Calculated properties

We ran r2SCAN on a phosphorus atom occupying a magnesium lattice site (P_Mg) in antifluorite magnesium germanide (1 of 16 replaced) (remark: doubtful) and found that its energy of substitution is 2.4 eV.

When an aluminum atom occupying a zinc lattice site (Al_Zn) (site 1 of 2) in Mg2Hg3Zn2Te7 in #1 (1 of 4 replaced) is calculated with r²SCAN+D3(BJ)-ATM, the energy of substitution is 0.9 eV.

When a zirconium atom occupying an antimony lattice site (Zr_Sb) (3-fold site) in stibnite antimony trisulfide (1 of 16 replaced) is calculated with r²SCAN+rVV10+SOC (remark: doubtful: it includes the strain energy of another functional's geometry), the energy of substitution is -3.1 eV.

We ran PET-OMAD-S (machine-learned potential) on Cl substituting for Te (site 3 of 3) in La6GeTe5 in C2/m (1 in 15) and found that its energy of substitution is -0.4 eV.

We ran PET-OMAD-S (machine-learned potential) on a lead atom occupying an antimony lattice site (Pb_Sb) in Zr6VSb2 in #157 (1 of 6 replaced) and found that its energy of substitution is 1.3 eV.

We ran MACE-MPA-0 (machine-learned potential) on an indium atom occupying a mercury lattice site (In_Hg) in Ag2HgSnS2Te2 in #5 (1 of 4 replaced) and found that its energy of substitution is -0.7 eV.

When a vanadium atom occupying a titanium lattice site in TiNi2ZnAl4 in #139 (1 of 4 replaced) is calculated with r2SCAN, the energy of substitution is 0.5 eV.

When an antimony atom occupying a chromium lattice site (Sb_Cr) in WCrMn4 in #216 (1 of 4 replaced) is calculated with LDA (remark: doubtful: it includes the strain energy of another functional's geometry), the energy of substitution is 0.8 eV.

We ran r²SCAN+rVV10 on a mercury atom occupying a gallium lattice site (Hg_Ga) (site 2 of 4) in Ga4Al4TeSe7 in #156 (1 of 16 replaced) (remark: doubtful: it includes the strain energy of another functional's geometry) and found that its energy of substitution is 1.5 eV.

When a tantalum atom occupying a titanium lattice site (Ta_Ti) (3-fold site) in WTiC2 in #157 (1 of 9 replaced) is calculated with PET-OMat-S (machine-learned potential), the energy of substitution is 0.1 eV.

When Ag substituting for Pd (site 3 of 4) in Pd9NiIn2 in P4/mmm (1 in 18) is calculated with r2SCAN (remark: doubtful: it includes the strain energy of another functional's geometry), the energy of substitution is 0.3 eV.

We ran r²SCAN+rVV10 on chlorine on a lattice site (Cl_Ge) (site 2 of 2) in 4H-germanium in #194 (1 of 72 replaced) (remark: doubtful) and found that its energy of substitution is 1.7 eV.

When Sn substituting for In (next to 2 As and 2 P) in In2Ga4PAs5 in Cm (1 in 6) is calculated with HSE06 (remark: doubtful: it includes the strain energy of another functional's geometry), the energy of substitution is 1.5 eV.

When a platinum atom occupying a tantalum lattice site (Pt_Ta) in wolframite indium tantalate (1 of 4 replaced) is calculated with TM (remark: doubtful: it includes the strain energy of another functional's geometry), the energy of substitution is 9.6 eV.

When Mo substituting for Co in Fe2CoGe in F-43m (1 in 8) is calculated with r2SCAN, the energy of substitution is 0.9 eV.

When a copper atom occupying a nickel lattice site (Cu_Ni) in Pt2NiZn in #123 (1 of 8 replaced) is calculated with MACE-MPA-0 (machine-learned potential), the energy of substitution is -0.2 eV.